Simulation summary

With PBEsol, we obtain for HfSi₇ (space group Fm-3m, #225) a V/N of 14.7 Å3/atom.
Calculations on K4Cu4SeS3 (space group Imm2) with HSE06 yield a V/N of 22.7 Å3/atom.